Relaxed structures from a DFT study of an adlayer of atomic C on Al/Cu-terminated η2-CuAl(001) (axes b < c < a)

They can include metastable forms and reference structures, such as a clean host or a free molecule. Learned potentials proposed many of the starting structures, and made any amorphous part.

A slab (Al60C5Cu55), relaxed in rev-vdW-DF2 with the first 80 atoms held:
120
Lattice="11.861 0 0 -5.7262 10.3872 0 0 0 25" pbc="T T F"
Al 3.222 1.439 6
Cu 5.719 1.651 6.026
Al -0.295 3.516 6
Cu 2.202 3.728 6.026
Al 8.048 5.594 6
Cu -1.315 5.806 6.026
Al 4.531 7.671 6
Cu 7.028 7.883 6.026
Al 1.013 9.749 6
Cu 3.511 9.961 6.026
Al 8.217 1.863 6.053
Al 4.699 3.94 6.053
Al 1.182 6.018 6.053
Al -2.335 8.095 6.053
Al 6.008 10.173 6.053
Cu 1.074 1.818 7.314
Cu 9.417 3.895 7.314
Cu 5.9 5.973 7.314
Cu 2.382 8.05 7.314
Cu -1.135 10.128 7.314
Cu 10.333 1.429 7.399
Cu 6.815 3.507 7.399
Cu 3.298 5.584 7.399
Cu -0.219 7.662 7.399
Cu -3.737 9.739 7.399
Al 5.745 1.694 8.638
Al 2.228 3.772 8.638
Al -1.29 5.849 8.638
Al 7.054 7.926 8.638
Al 3.536 10.004 8.638
Al 2.954 0.985 8.86
Al -0.563 3.063 8.86
Al 7.78 5.14 8.86
Al 4.263 7.217 8.86
Al 0.745 9.295 8.86
Al 0.163 0.276 9.083
Al 8.507 2.353 9.083
Al 4.989 4.431 9.083
Al 1.472 6.508 9.083
Al -2.046 8.586 9.083
Cu 7.436 0.541 10.321
Cu 3.919 2.618 10.321
Cu 0.401 4.696 10.321
Cu -3.116 6.773 10.321
Cu 5.227 8.851 10.321
Cu 4.834 0.152 10.406
Cu 1.317 2.229 10.406
Cu -2.201 4.307 10.406
Cu 6.143 6.384 10.406
Cu 2.625 8.462 10.406
Al 9.552 0.107 11.668
Cu 0.189 0.319 11.694
Al 2.686 0.531 11.72
Al 6.035 2.185 11.668
Cu 8.532 2.397 11.694
Al -0.832 2.608 11.72
Al 2.517 4.262 11.668
Cu 5.015 4.474 11.694
Al 7.512 4.686 11.72
Al -1 6.34 11.668
Cu 1.497 6.551 11.694
Al 3.995 6.763 11.72
Al -4.518 8.417 11.668
Cu -2.02 8.629 11.694
Al 0.477 8.841 11.72
Cu 7.404 0.486 12.982
Cu 3.886 2.564 12.982
Cu 0.369 4.641 12.982
Cu -3.148 6.718 12.982
Cu 5.195 8.796 12.982
Cu 4.802 0.097 13.067
Cu 1.284 2.175 13.067
Cu -2.233 4.252 13.067
Cu 6.111 6.33 13.067
Cu 2.593 8.407 13.067
Al 0.214 0.362 14.305
Al 8.557 2.44 14.305
Al 5.04 4.517 14.305
Al 1.523 6.595 14.305
Al -1.995 8.672 14.305
Al 5.728 1.726 14.52
Al -1.221 5.962 14.492
Al 3.614 10.081 14.543
Al 2.196 3.774 14.59
Al 7.018 7.896 14.617
Al 2.964 1.027 14.72
Al 7.82 5.152 14.709
Al 0.738 9.248 14.723
Al -0.583 3.124 14.765
Al 4.283 7.302 14.756
Cu -3.789 9.589 15.831
Cu 7.596 0.831 15.851
Cu 6.66 3.407 15.908
Cu 3.314 5.429 15.869
Cu 4.088 2.904 16.041
Cu 0.6 5.082 16.075
Cu -2.908 7.013 16.131
Cu 10.311 1.357 16.186
Cu -0.283 7.483 16.216
Cu 5.354 9.265 16.217
Al -1.825 4.904 16.938
Cu 7.455 5.422 17.335
Cu 3.185 1.078 17.403
C 9.954 3.018 17.419
Cu 4.505 7.286 17.425
Cu 0.575 9.462 17.397
Al 0.632 0.633 17.532
Cu 0.028 3.029 17.465
Al 1.928 6.988 17.46
Al -1.881 8.979 17.517
Al 3.135 9.624 17.479
Al 2.309 3.85 17.617
Al 5.706 1.706 17.712
Al 7.11 7.999 17.656
C 7.462 0.629 17.92
Al 5.045 4.788 17.861
Al 8.206 2.48 17.991
C 6.569 3.613 17.993
C 3.292 5.628 18.026
C -3.655 9.733 17.978

A slab (Al60C5Cu55), relaxed in rev-vdW-DF2 with the first 80 atoms held:
120
Lattice="11.861 0 0 -5.7262 10.3872 0 0 0 25" pbc="T T F"
Al 3.222 1.439 6
Cu 5.719 1.651 6.026
Al -0.295 3.516 6
Cu 2.202 3.728 6.026
Al 8.048 5.594 6
Cu -1.315 5.806 6.026
Al 4.531 7.671 6
Cu 7.028 7.883 6.026
Al 1.013 9.749 6
Cu 3.511 9.961 6.026
Al 8.217 1.863 6.053
Al 4.699 3.94 6.053
Al 1.182 6.018 6.053
Al -2.335 8.095 6.053
Al 6.008 10.173 6.053
Cu 1.074 1.818 7.314
Cu 9.417 3.895 7.314
Cu 5.9 5.973 7.314
Cu 2.382 8.05 7.314
Cu -1.135 10.128 7.314
Cu 10.333 1.429 7.399
Cu 6.815 3.507 7.399
Cu 3.298 5.584 7.399
Cu -0.219 7.662 7.399
Cu -3.737 9.739 7.399
Al 5.745 1.694 8.638
Al 2.228 3.772 8.638
Al -1.29 5.849 8.638
Al 7.054 7.926 8.638
Al 3.536 10.004 8.638
Al 2.954 0.985 8.86
Al -0.563 3.063 8.86
Al 7.78 5.14 8.86
Al 4.263 7.217 8.86
Al 0.745 9.295 8.86
Al 0.163 0.276 9.083
Al 8.507 2.353 9.083
Al 4.989 4.431 9.083
Al 1.472 6.508 9.083
Al -2.046 8.586 9.083
Cu 7.436 0.541 10.321
Cu 3.919 2.618 10.321
Cu 0.401 4.696 10.321
Cu -3.116 6.773 10.321
Cu 5.227 8.851 10.321
Cu 4.834 0.152 10.406
Cu 1.317 2.229 10.406
Cu -2.201 4.307 10.406
Cu 6.143 6.384 10.406
Cu 2.625 8.462 10.406
Al 9.552 0.107 11.668
Cu 0.189 0.319 11.694
Al 2.686 0.531 11.72
Al 6.035 2.185 11.668
Cu 8.532 2.397 11.694
Al -0.832 2.608 11.72
Al 2.517 4.262 11.668
Cu 5.015 4.474 11.694
Al 7.512 4.686 11.72
Al -1 6.34 11.668
Cu 1.497 6.551 11.694
Al 3.995 6.763 11.72
Al -4.518 8.417 11.668
Cu -2.02 8.629 11.694
Al 0.477 8.841 11.72
Cu 7.404 0.486 12.982
Cu 3.886 2.564 12.982
Cu 0.369 4.641 12.982
Cu -3.148 6.718 12.982
Cu 5.195 8.796 12.982
Cu 4.802 0.097 13.067
Cu 1.284 2.175 13.067
Cu -2.233 4.252 13.067
Cu 6.111 6.33 13.067
Cu 2.593 8.407 13.067
Al 0.214 0.362 14.305
Al 8.557 2.44 14.305
Al 5.04 4.517 14.305
Al 1.523 6.595 14.305
Al -1.995 8.672 14.305
Al 2.291 3.867 14.529
Al -1.237 5.95 14.529
Al 3.557 10.038 14.505
Al 5.731 1.705 14.56
Al 7.07 7.919 14.56
Al 2.96 1.077 14.75
Al 7.857 5.189 14.75
Al 4.255 7.19 14.742
Al 0.725 9.275 14.742
Al -0.513 3.148 14.77
Cu 7.646 0.829 15.898
Cu 10.266 1.315 15.93
Cu 6.808 3.366 15.877
Cu 5.378 9.174 15.898
Cu -3.856 9.665 15.877
Cu 4.171 2.901 16.155
Cu 0.636 5.093 16.209
Cu 3.309 5.377 16.175
Cu -2.991 7.131 16.155
Cu -0.406 7.571 16.175
Al 1.898 7.23 17.155
Al 1.978 3.29 17.31
Al -1.59 5.399 17.311
Cu 3.143 1.094 17.444
Cu -0.51 3.153 17.371
Cu 7.785 5.358 17.443
Cu 4.446 7.235 17.367
Cu 0.673 9.463 17.368
Al 5.373 4.783 17.538
Al -1.923 9.091 17.539
Al 5.907 1.771 17.769
Al 7.043 8.104 17.77
Al 3.644 10.186 17.95
Al 0.147 0.311 17.997
C 7.531 0.567 17.959
C 10.419 1.575 18.021
Al 8.546 2.356 17.998
C 6.94 3.583 17.967
C 5.204 8.946 17.959
C -3.73 9.883 17.968

A slab (Al60C8Cu55), relaxed in rev-vdW-DF2 with the first 80 atoms held:
123
Lattice="11.861 0 0 -5.7262 10.3872 0 0 0 25" pbc="T T F"
Al 3.222 1.439 6
Cu 5.719 1.651 6.026
Al -0.295 3.516 6
Cu 2.202 3.728 6.026
Al 8.048 5.594 6
Cu -1.315 5.806 6.026
Al 4.531 7.671 6
Cu 7.028 7.883 6.026
Al 1.013 9.749 6
Cu 3.511 9.961 6.026
Al 8.217 1.863 6.053
Al 4.699 3.94 6.053
Al 1.182 6.018 6.053
Al -2.335 8.095 6.053
Al 6.008 10.173 6.053
Cu 1.074 1.818 7.314
Cu 9.417 3.895 7.314
Cu 5.9 5.973 7.314
Cu 2.382 8.05 7.314
Cu -1.135 10.128 7.314
Cu 10.333 1.429 7.399
Cu 6.815 3.507 7.399
Cu 3.298 5.584 7.399
Cu -0.219 7.662 7.399
Cu -3.737 9.739 7.399
Al 5.745 1.694 8.638
Al 2.228 3.772 8.638
Al -1.29 5.849 8.638
Al 7.054 7.926 8.638
Al 3.536 10.004 8.638
Al 2.954 0.985 8.86
Al -0.563 3.063 8.86
Al 7.78 5.14 8.86
Al 4.263 7.217 8.86
Al 0.745 9.295 8.86
Al 0.163 0.276 9.083
Al 8.507 2.353 9.083
Al 4.989 4.431 9.083
Al 1.472 6.508 9.083
Al -2.046 8.586 9.083
Cu 7.436 0.541 10.321
Cu 3.919 2.618 10.321
Cu 0.401 4.696 10.321
Cu -3.116 6.773 10.321
Cu 5.227 8.851 10.321
Cu 4.834 0.152 10.406
Cu 1.317 2.229 10.406
Cu -2.201 4.307 10.406
Cu 6.143 6.384 10.406
Cu 2.625 8.462 10.406
Al 9.552 0.107 11.668
Cu 0.189 0.319 11.694
Al 2.686 0.531 11.72
Al 6.035 2.185 11.668
Cu 8.532 2.397 11.694
Al -0.832 2.608 11.72
Al 2.517 4.262 11.668
Cu 5.015 4.474 11.694
Al 7.512 4.686 11.72
Al -1 6.34 11.668
Cu 1.497 6.551 11.694
Al 3.995 6.763 11.72
Al -4.518 8.417 11.668
Cu -2.02 8.629 11.694
Al 0.477 8.841 11.72
Cu 7.404 0.486 12.982
Cu 3.886 2.564 12.982
Cu 0.369 4.641 12.982
Cu -3.148 6.718 12.982
Cu 5.195 8.796 12.982
Cu 4.802 0.097 13.067
Cu 1.284 2.175 13.067
Cu -2.233 4.252 13.067
Cu 6.111 6.33 13.067
Cu 2.593 8.407 13.067
Al 0.214 0.362 14.305
Al 8.557 2.44 14.305
Al 5.04 4.517 14.305
Al 1.523 6.595 14.305
Al -1.995 8.672 14.305
Al -1.302 5.902 14.535
Al 7.069 7.962 14.542
Al 3.589 10.001 14.527
Al 5.738 1.764 14.593
Al 2.28 3.729 14.607
Al -0.564 3.077 14.67
Al 4.292 7.238 14.698
Al 0.747 9.308 14.684
Al 3 1.022 14.775
Al 7.784 5.14 14.759
Cu 7.649 0.777 15.878
Cu 10.332 1.282 15.909
Cu 0.527 4.987 15.898
Cu 3.152 5.538 15.897
Cu -2.973 7.061 15.989
Cu -0.295 7.579 15.972
Cu 5.396 9.095 16.012
Cu -3.787 9.614 15.978
Cu 6.71 3.443 16.176
Cu 4.109 2.856 16.284
Cu -0.514 3.15 17.427
Cu 2.903 1.198 17.529
Cu 7.985 5.057 17.489
Al 5.751 1.393 17.567
Al 5.044 4.867 17.551
Cu 4.264 7.338 17.633
Al 8.639 2.389 17.748
Cu 0.868 9.339 17.651
Al 2.208 3.92 17.795
C 0.341 4.784 17.944
Al 0.235 0.268 17.999
C 7.583 0.624 17.958
C 10.503 1.515 17.951
C 3.251 5.697 17.98
Al -1.259 6.029 17.979
Al 1.384 6.502 18.016
C -0.198 7.784 18.044
Al -2.063 8.574 18.046
C -3.615 9.871 18.047
Al 3.724 10.196 18.031
C -3.143 6.8 18.059
Al 7.168 8.104 18.06
C 5.302 8.902 18.087

A slab (Al60C8Cu55), relaxed in rev-vdW-DF2 with the first 80 atoms held:
123
Lattice="11.861 0 0 -5.7262 10.3872 0 0 0 25" pbc="T T F"
Al 3.222 1.439 6
Cu 5.719 1.651 6.026
Al -0.295 3.516 6
Cu 2.202 3.728 6.026
Al 8.048 5.594 6
Cu -1.315 5.806 6.026
Al 4.531 7.671 6
Cu 7.028 7.883 6.026
Al 1.013 9.749 6
Cu 3.511 9.961 6.026
Al 8.217 1.863 6.053
Al 4.699 3.94 6.053
Al 1.182 6.018 6.053
Al -2.335 8.095 6.053
Al 6.008 10.173 6.053
Cu 1.074 1.818 7.314
Cu 9.417 3.895 7.314
Cu 5.9 5.973 7.314
Cu 2.382 8.05 7.314
Cu -1.135 10.128 7.314
Cu 10.333 1.429 7.399
Cu 6.815 3.507 7.399
Cu 3.298 5.584 7.399
Cu -0.219 7.662 7.399
Cu -3.737 9.739 7.399
Al 5.745 1.694 8.638
Al 2.228 3.772 8.638
Al -1.29 5.849 8.638
Al 7.054 7.926 8.638
Al 3.536 10.004 8.638
Al 2.954 0.985 8.86
Al -0.563 3.063 8.86
Al 7.78 5.14 8.86
Al 4.263 7.217 8.86
Al 0.745 9.295 8.86
Al 0.163 0.276 9.083
Al 8.507 2.353 9.083
Al 4.989 4.431 9.083
Al 1.472 6.508 9.083
Al -2.046 8.586 9.083
Cu 7.436 0.541 10.321
Cu 3.919 2.618 10.321
Cu 0.401 4.696 10.321
Cu -3.116 6.773 10.321
Cu 5.227 8.851 10.321
Cu 4.834 0.152 10.406
Cu 1.317 2.229 10.406
Cu -2.201 4.307 10.406
Cu 6.143 6.384 10.406
Cu 2.625 8.462 10.406
Al 9.552 0.107 11.668
Cu 0.189 0.319 11.694
Al 2.686 0.531 11.72
Al 6.035 2.185 11.668
Cu 8.532 2.397 11.694
Al -0.832 2.608 11.72
Al 2.517 4.262 11.668
Cu 5.015 4.474 11.694
Al 7.512 4.686 11.72
Al -1 6.34 11.668
Cu 1.497 6.551 11.694
Al 3.995 6.763 11.72
Al -4.518 8.417 11.668
Cu -2.02 8.629 11.694
Al 0.477 8.841 11.72
Cu 7.404 0.486 12.982
Cu 3.886 2.564 12.982
Cu 0.369 4.641 12.982
Cu -3.148 6.718 12.982
Cu 5.195 8.796 12.982
Cu 4.802 0.097 13.067
Cu 1.284 2.175 13.067
Cu -2.233 4.252 13.067
Cu 6.111 6.33 13.067
Cu 2.593 8.407 13.067
Al 0.214 0.362 14.305
Al 8.557 2.44 14.305
Al 5.04 4.517 14.305
Al 1.523 6.595 14.305
Al -1.995 8.672 14.305
Al 7.043 7.993 14.53
Al 3.6 10.026 14.53
Al 5.746 1.705 14.575
Al 2.217 3.754 14.623
Al -1.281 5.855 14.575
Al 2.99 1.018 14.734
Al -0.552 3.11 14.734
Al 7.786 5.154 14.682
Al 4.281 7.248 14.714
Al 0.754 9.306 14.682
Cu 7.651 0.767 15.924
Cu 6.746 3.421 15.94
Cu 3.241 5.488 15.936
Cu -3.022 7.071 15.924
Cu -0.262 7.559 15.94
Cu 10.295 1.328 15.971
Cu 5.381 9.11 16.035
Cu -3.807 9.657 15.971
Cu 4.132 2.867 16.117
Cu 0.516 5.003 16.117
Cu 3.232 1.075 17.5
Cu -0.62 3.349 17.499
Al 2.23 3.777 17.639
Cu 7.729 5.202 17.634
Cu 0.825 9.28 17.634
Al 5.871 1.691 17.754
Al 5.038 4.536 17.832
Al -1.353 5.957 17.755
Al 1.541 6.602 17.832
Cu 4.281 7.248 17.871
C 7.553 0.529 17.959
C 10.456 1.622 18.028
Al 8.506 2.337 18.023
C 6.795 3.523 18.037
C -3.183 6.87 17.959
C -0.194 7.651 18.037
Al 7.152 8.19 18.011
Al -2.06 8.577 18.023
C -3.627 9.94 18.028
Al 3.72 10.216 18.011
Al 0.206 0.348 18.057
C 3.282 5.557 18.073
C 5.273 8.928 18.089

A slab (Al60C8Cu55), relaxed in rev-vdW-DF2 with the first 80 atoms held:
123
Lattice="11.861 0 0 -5.7262 10.3872 0 0 0 25" pbc="T T F"
Al 3.222 1.439 6
Cu 5.719 1.651 6.026
Al -0.295 3.516 6
Cu 2.202 3.728 6.026
Al 8.048 5.594 6
Cu -1.315 5.806 6.026
Al 4.531 7.671 6
Cu 7.028 7.883 6.026
Al 1.013 9.749 6
Cu 3.511 9.961 6.026
Al 8.217 1.863 6.053
Al 4.699 3.94 6.053
Al 1.182 6.018 6.053
Al -2.335 8.095 6.053
Al 6.008 10.173 6.053
Cu 1.074 1.818 7.314
Cu 9.417 3.895 7.314
Cu 5.9 5.973 7.314
Cu 2.382 8.05 7.314
Cu -1.135 10.128 7.314
Cu 10.333 1.429 7.399
Cu 6.815 3.507 7.399
Cu 3.298 5.584 7.399
Cu -0.219 7.662 7.399
Cu -3.737 9.739 7.399
Al 5.745 1.694 8.638
Al 2.228 3.772 8.638
Al -1.29 5.849 8.638
Al 7.054 7.926 8.638
Al 3.536 10.004 8.638
Al 2.954 0.985 8.86
Al -0.563 3.063 8.86
Al 7.78 5.14 8.86
Al 4.263 7.217 8.86
Al 0.745 9.295 8.86
Al 0.163 0.276 9.083
Al 8.507 2.353 9.083
Al 4.989 4.431 9.083
Al 1.472 6.508 9.083
Al -2.046 8.586 9.083
Cu 7.436 0.541 10.321
Cu 3.919 2.618 10.321
Cu 0.401 4.696 10.321
Cu -3.116 6.773 10.321
Cu 5.227 8.851 10.321
Cu 4.834 0.152 10.406
Cu 1.317 2.229 10.406
Cu -2.201 4.307 10.406
Cu 6.143 6.384 10.406
Cu 2.625 8.462 10.406
Al 9.552 0.107 11.668
Cu 0.189 0.319 11.694
Al 2.686 0.531 11.72
Al 6.035 2.185 11.668
Cu 8.532 2.397 11.694
Al -0.832 2.608 11.72
Al 2.517 4.262 11.668
Cu 5.015 4.474 11.694
Al 7.512 4.686 11.72
Al -1 6.34 11.668
Cu 1.497 6.551 11.694
Al 3.995 6.763 11.72
Al -4.518 8.417 11.668
Cu -2.02 8.629 11.694
Al 0.477 8.841 11.72
Cu 7.404 0.486 12.982
Cu 3.886 2.564 12.982
Cu 0.369 4.641 12.982
Cu -3.148 6.718 12.982
Cu 5.195 8.796 12.982
Cu 4.802 0.097 13.067
Cu 1.284 2.175 13.067
Cu -2.233 4.252 13.067
Cu 6.111 6.33 13.067
Cu 2.593 8.407 13.067
Al 0.214 0.362 14.305
Al 8.557 2.44 14.305
Al 5.04 4.517 14.305
Al 1.523 6.595 14.305
Al -1.995 8.672 14.305
Al 3.563 10.049 14.507
Al 5.711 1.708 14.604
Al 2.301 3.742 14.585
Al -1.352 5.899 14.586
Al 7.082 7.903 14.604
Al 2.978 1.035 14.749
Al -0.562 3.064 14.666
Al 7.812 5.184 14.75
Al 4.263 7.232 14.688
Al 0.758 9.302 14.688
Cu 0.566 4.975 15.844
Cu 7.633 0.785 15.924
Cu 10.277 1.333 15.949
Cu 6.698 3.443 15.933
Cu 5.346 9.142 15.924
Cu -3.737 9.606 15.933
Cu 3.293 5.454 15.958
Cu -0.331 7.593 15.959
Cu 4.098 2.831 16.253
Cu -3.018 7.032 16.255
Cu -0.522 3.133 17.441
Cu 2.778 1.235 17.52
Cu 8.09 5.098 17.518
Cu 4.392 7.197 17.712
Cu 0.666 9.397 17.707
Al 5.931 1.8 17.768
Al 2.249 3.856 17.755
Al -1.228 5.905 17.757
Al 7.057 8.143 17.768
Al 5.14 4.604 17.878
C 0.433 4.747 17.86
Al -1.971 8.802 17.878
Al 3.654 10.204 17.938
C 7.524 0.567 17.965
C 10.407 1.556 18.028
C 5.207 8.941 17.965
Al 0.158 0.301 18.057
Al 8.53 2.362 18.056
C 6.891 3.614 18.05
C 3.355 5.585 18.06
Al 1.437 6.452 18.067
C -0.25 7.712 18.06
C -3.681 9.861 18.051

A slab (Al60C8Cu55), relaxed in rev-vdW-DF2 with the first 80 atoms held:
123
Lattice="11.861 0 0 -5.7262 10.3872 0 0 0 25" pbc="T T F"
Al 3.222 1.439 6
Cu 5.719 1.651 6.026
Al -0.295 3.516 6
Cu 2.202 3.728 6.026
Al 8.048 5.594 6
Cu -1.315 5.806 6.026
Al 4.531 7.671 6
Cu 7.028 7.883 6.026
Al 1.013 9.749 6
Cu 3.511 9.961 6.026
Al 8.217 1.863 6.053
Al 4.699 3.94 6.053
Al 1.182 6.018 6.053
Al -2.335 8.095 6.053
Al 6.008 10.173 6.053
Cu 1.074 1.818 7.314
Cu 9.417 3.895 7.314
Cu 5.9 5.973 7.314
Cu 2.382 8.05 7.314
Cu -1.135 10.128 7.314
Cu 10.333 1.429 7.399
Cu 6.815 3.507 7.399
Cu 3.298 5.584 7.399
Cu -0.219 7.662 7.399
Cu -3.737 9.739 7.399
Al 5.745 1.694 8.638
Al 2.228 3.772 8.638
Al -1.29 5.849 8.638
Al 7.054 7.926 8.638
Al 3.536 10.004 8.638
Al 2.954 0.985 8.86
Al -0.563 3.063 8.86
Al 7.78 5.14 8.86
Al 4.263 7.217 8.86
Al 0.745 9.295 8.86
Al 0.163 0.276 9.083
Al 8.507 2.353 9.083
Al 4.989 4.431 9.083
Al 1.472 6.508 9.083
Al -2.046 8.586 9.083
Cu 7.436 0.541 10.321
Cu 3.919 2.618 10.321
Cu 0.401 4.696 10.321
Cu -3.116 6.773 10.321
Cu 5.227 8.851 10.321
Cu 4.834 0.152 10.406
Cu 1.317 2.229 10.406
Cu -2.201 4.307 10.406
Cu 6.143 6.384 10.406
Cu 2.625 8.462 10.406
Al 9.552 0.107 11.668
Cu 0.189 0.319 11.694
Al 2.686 0.531 11.72
Al 6.035 2.185 11.668
Cu 8.532 2.397 11.694
Al -0.832 2.608 11.72
Al 2.517 4.262 11.668
Cu 5.015 4.474 11.694
Al 7.512 4.686 11.72
Al -1 6.34 11.668
Cu 1.497 6.551 11.694
Al 3.995 6.763 11.72
Al -4.518 8.417 11.668
Cu -2.02 8.629 11.694
Al 0.477 8.841 11.72
Cu 7.404 0.486 12.982
Cu 3.886 2.564 12.982
Cu 0.369 4.641 12.982
Cu -3.148 6.718 12.982
Cu 5.195 8.796 12.982
Cu 4.802 0.097 13.067
Cu 1.284 2.175 13.067
Cu -2.233 4.252 13.067
Cu 6.111 6.33 13.067
Cu 2.593 8.407 13.067
Al 0.214 0.362 14.305
Al 8.557 2.44 14.305
Al 5.04 4.517 14.305
Al 1.523 6.595 14.305
Al -1.995 8.672 14.305
Al 7.043 7.916 14.534
Al 3.574 10.067 14.48
Al 2.279 3.81 14.596
Al -1.364 5.876 14.568
Al -0.53 3.075 14.679
Al 7.787 5.211 14.692
Al 4.235 7.208 14.737
Al 0.811 9.286 14.661
Al 3.066 1.012 14.913
Al 5.622 1.588 14.854
Cu 6.898 3.395 15.846
Cu 7.73 0.767 15.948
Cu 0.517 5.026 15.879
Cu -0.399 7.618 15.854
Cu 5.342 9.179 15.895
Cu -3.89 9.582 15.876
Cu 10.306 1.353 15.963
Cu -3.045 7.08 16.126
Cu 3.231 5.498 16.2
Cu 3.809 3.089 16.535
C 4.461 1.092 16.566
Cu 4.455 7.258 17.402
Al -1.717 9.571 17.413
Al 5.471 4.895 17.461
Cu 8.058 5.235 17.496
Cu 2.448 1.311 17.552
Al 6.014 1.757 17.661
Al 1.66 3.592 17.715
Al 1.287 6.763 17.692
Al 7.01 8.114 17.812
Cu -0.929 3.498 17.938
C 6.923 3.58 17.906
Al -1.337 6.181 17.876
C -0.467 7.998 17.871
C 5.189 8.999 17.941
C -3.667 9.757 17.934
Al 0.189 0.357 17.966
C 7.569 0.584 18.027
C 10.451 1.629 18.021
Al 8.557 2.371 18.025
C 0.324 5.018 17.963
Cu 0.972 9.271 18.039
Al 3.679 10.262 18.011

A slab (Al60C10Cu55), relaxed in rev-vdW-DF2 with the first 80 atoms held:
125
Lattice="11.861 0 0 -5.7262 10.3872 0 0 0 25" pbc="T T F"
Al 3.222 1.439 6
Cu 5.719 1.651 6.026
Al -0.295 3.516 6
Cu 2.202 3.728 6.026
Al 8.048 5.594 6
Cu -1.315 5.806 6.026
Al 4.531 7.671 6
Cu 7.028 7.883 6.026
Al 1.013 9.749 6
Cu 3.511 9.961 6.026
Al 8.217 1.863 6.053
Al 4.699 3.94 6.053
Al 1.182 6.018 6.053
Al -2.335 8.095 6.053
Al 6.008 10.173 6.053
Cu 1.074 1.818 7.314
Cu 9.417 3.895 7.314
Cu 5.9 5.973 7.314
Cu 2.382 8.05 7.314
Cu -1.135 10.128 7.314
Cu 10.333 1.429 7.399
Cu 6.815 3.507 7.399
Cu 3.298 5.584 7.399
Cu -0.219 7.662 7.399
Cu -3.737 9.739 7.399
Al 5.745 1.694 8.638
Al 2.228 3.772 8.638
Al -1.29 5.849 8.638
Al 7.054 7.926 8.638
Al 3.536 10.004 8.638
Al 2.954 0.985 8.86
Al -0.563 3.063 8.86
Al 7.78 5.14 8.86
Al 4.263 7.217 8.86
Al 0.745 9.295 8.86
Al 0.163 0.276 9.083
Al 8.507 2.353 9.083
Al 4.989 4.431 9.083
Al 1.472 6.508 9.083
Al -2.046 8.586 9.083
Cu 7.436 0.541 10.321
Cu 3.919 2.618 10.321
Cu 0.401 4.696 10.321
Cu -3.116 6.773 10.321
Cu 5.227 8.851 10.321
Cu 4.834 0.152 10.406
Cu 1.317 2.229 10.406
Cu -2.201 4.307 10.406
Cu 6.143 6.384 10.406
Cu 2.625 8.462 10.406
Al 9.552 0.107 11.668
Cu 0.189 0.319 11.694
Al 2.686 0.531 11.72
Al 6.035 2.185 11.668
Cu 8.532 2.397 11.694
Al -0.832 2.608 11.72
Al 2.517 4.262 11.668
Cu 5.015 4.474 11.694
Al 7.512 4.686 11.72
Al -1 6.34 11.668
Cu 1.497 6.551 11.694
Al 3.995 6.763 11.72
Al -4.518 8.417 11.668
Cu -2.02 8.629 11.694
Al 0.477 8.841 11.72
Cu 7.404 0.486 12.982
Cu 3.886 2.564 12.982
Cu 0.369 4.641 12.982
Cu -3.148 6.718 12.982
Cu 5.195 8.796 12.982
Cu 4.802 0.097 13.067
Cu 1.284 2.175 13.067
Cu -2.233 4.252 13.067
Cu 6.111 6.33 13.067
Cu 2.593 8.407 13.067
Al 0.214 0.362 14.305
Al 8.557 2.44 14.305
Al 5.04 4.517 14.305
Al 1.523 6.595 14.305
Al -1.995 8.672 14.305
Al 5.764 1.726 14.554
Al 2.246 3.803 14.554
Al -1.271 5.881 14.554
Al 7.072 7.958 14.554
Al 3.555 10.036 14.554
Al 2.967 1.007 14.708
Al -0.55 3.085 14.708
Al 7.793 5.162 14.708
Al 4.276 7.239 14.708
Al 0.758 9.317 14.708
Cu 7.587 0.797 15.993
Cu 10.278 1.337 15.973
Cu 4.07 2.874 15.993
Cu 6.761 3.414 15.973
Cu 0.552 4.951 15.993
Cu 3.244 5.492 15.973
Cu -2.965 7.029 15.993
Cu -0.274 7.569 15.973
Cu 5.378 9.106 15.993
Cu -3.791 9.646 15.973
Cu 3.007 1.075 17.619
Cu -0.51 3.152 17.619
Cu 7.833 5.23 17.62
Cu 4.315 7.307 17.619
Cu 0.798 9.385 17.619
Al 0.162 0.273 18.024
C 10.399 1.54 18.028
Al 5.854 1.878 18.026
Al 8.505 2.351 18.024
C 6.881 3.617 18.028
Al 2.336 3.955 18.026
Al 4.988 4.428 18.024
C 3.364 5.695 18.028
Al -1.181 6.033 18.027
Al 1.47 6.506 18.024
C -0.154 7.772 18.028
Al 7.163 8.11 18.027
Al -2.047 8.583 18.024
C -3.671 9.85 18.028
Al 3.645 10.188 18.026
C 7.477 0.609 18.053
C 3.959 2.687 18.053
C 0.442 4.764 18.053
C -3.076 6.842 18.053
C 5.268 8.919 18.053
